TaInP2O8 [C2/m] by WC → harmonic mean of the directional hole effective masses 2.051 mₑ
C3Cl3BrN2S3 [P21/m] by r2SCAN+D3(BJ)+SOC → theoretical band gap 1.98 eV
CrCdTlCl6 [P312] by LDA → magnetic moment per atom 0.33 μB/atom
Ga6InP3As4 [R3m] by r2SCAN → cell length a 3.986 Å, lattice constant c 68.43 Å, crystallographic density Dx 4.897 g/cm3, mean nearest-neighbor separation 2.410 Å, shortest center-to-vertex distance in the P coordination polyhedron 2.350 Å, longest P–X distance (X = first-shell neighbor) 2.494 Å
Sn3VS2Se6 [P2/m] by r2SCAN+rVV10 → atomic volume 24.1 A^3/atom
TaTiCo6 [Pmm2], -2% biaxial strain in the (001) plane by PBEsol+DMFT → long-time d-shell moment in the paramagnet (maximum over sites) 0.353 μB, highest instantaneous on-site magnetic moment of the d electrons 1.616 μB, quasiparticle mass enhancement 1.573
Ti3Nb2ZrGe2Si [Amm2] by PBEsol → density of electronic states g(E) within roughly 0.2 eV on either side of the Fermi level 0.357 states/eV per atom
Mg2SrP2O8 [R3m] by HSE06 → theoretical smallest valence-to-conduction band gap at the same k-point 5.433 eV
BaTiRuO6 [P-31c] by SevenNet-0 (machine-learned potential) → G_VRH 23.49 GPa, Young's modulus (Voigt–Reuss–Hill average) 63.78 GPa, maximum phonon frequency at Γ (simulation cell) 654.0 1/cm, ΔE relative to the P312 configuration -0.271 meV per atom, VRH Poisson's ratio 0.358, polycrystalline longitudinal sound velocity 4.778 km/s
FeSbO4 [I41md] by PET-OMat-S (machine-learned potential) → minimum optical phonon frequency ω_min at the Γ point (imaginary modes negative) 75.05 1/cm
ZrMoCN [P3m1] by PET-OMat-S (machine-learned potential) → minimum optical phonon frequency ω_min at the Γ point (imaginary modes negative) 71.71 1/cm
post-aragonite BaCO3 by PBEsol (remark: doubtful) → electron effective mass 1.64 mₑ